DFT results

MnGdTlS3 (Cmcm) | r²SCAN+rVV10 | net magnetic moment 0.00 μB per atom